Calculated properties

At the r2SCAN meta-GGA level, regular O atom near the a-HfO₂/a-InGa₃Zn₂O₈ interface (0.2 Å into the amorphous HfO2 from interface 1, total charge +1, reaction: O-H → H on another O, sought towards the channel's middle) (remark: one path at one site in one model; not checked against measurements) shows a barrier for the forward reaction of 0.20 eV, a reverse barrier of 0.15 eV and a ΔE_rxn of 0.04 eV.

According to RPBE, oxygen vacancy (V_O) in the vicinity of the SiO₂/Si(001) interface (0.0 Å into the Si from interface 1, total charge 0, reaction: Si-Si + HF → Si-F + H-Si) (remark: one path at one site in one model; an end point may not be fully relaxed; more than one step, with one saddle converged; the path dips below its start; the reactants have a lower arrangement; not checked against measurements) has a barrier for the forward reaction of 1.48 eV.

At the r2SCAN meta-GGA level, regular Si–O bond near the interface between amorphous SiO₂ and amorphous HfO₂ on top of it (1.3 Å into the amorphous SiO2 from interface 1, total charge 0, reaction: Si-O + a free H atom → Si• + H-O) (remark: one path at one site in one model; the bonds that change differ from those named; the path may cross electronic states; an end point may not be fully relaxed; more than one step, with one saddle converged; not checked against measurements) shows a barrier for the forward reaction of 1.96 eV.

At the HSE06 hybrid DFT level, an O vacancy near the interface of amorphous Al2O3 on amorphous In3GaZn2O8 (1.7 Å into the amorphous In3GaZn2O8 from interface 2, total charge 0, reaction: the O vacancy + H2 → 2 H on its cations) (remark: one path at one site in one model; an end point may not be fully relaxed; not checked against measurements) shows a barrier for the forward reaction of 1.10 eV, a reverse barrier of 1.14 eV and a ΔE_rxn of -0.04 eV.

At the HSE06 hybrid DFT level, regular O atom near the a-Al₂O₃/a-InGa₃Zn₂O₈ interface (5.1 Å into the amorphous Al2O3 from interface 2, total charge +1, reaction: O-H → H on another O, sought towards the channel's middle) (remark: one path at one site in one model; not checked against measurements) shows a barrier for the forward reaction of 0.51 eV, a reverse barrier of 1.79 eV and a ΔE_rxn of -1.28 eV.

At the LC-ωPBE level, a Si dangling bond back-bonded to three Si atoms near the HfO₂/Si(001) interface (0.6 Å into the Si from interface 1, the upper (001) face of Si against HfO2, total charge 0, reaction: Si• + H2 → Si-H + H) (remark: one path at one site in one model; the released atom ends up bonded, not free; the same calculation in HSE06 missed its lab check) shows a barrier for the forward reaction of 1.08 eV, a reverse barrier of 0.72 eV and a ΔE_rxn of 0.36 eV.

At the r²SCAN+rVV10 level, a •N≡Si2Ga center near the Si₃N₄ interface with polar GaN surfaces (1.4 Å into the amorphous Si3N4 from interface 1, the Ga face, (0001), of GaN against Si3N4, total charge 0, reaction: N• + H2 → N-H + H) (remark: one path at one site in one model; not checked against measurements) shows a barrier for the forward reaction of 0.56 eV, a reverse barrier of 0.41 eV and a ΔE_rxn of 0.16 eV.

According to r²SCAN+rVV10, Si DB with Si_2O backbonding near the Al₂O₃/Si(001) interface (0.6 Å into the Si from interface 1, the upper (001) face of Si against Al2O3, total charge 0, reaction: Si• + H2 → Si-H + H) (remark: one path at one site in one model; the released atom ends up bonded, not free; may include a change elsewhere in the stack; the same calculation in HSE06 missed its lab check) has a barrier for the forward reaction of 0.85 eV.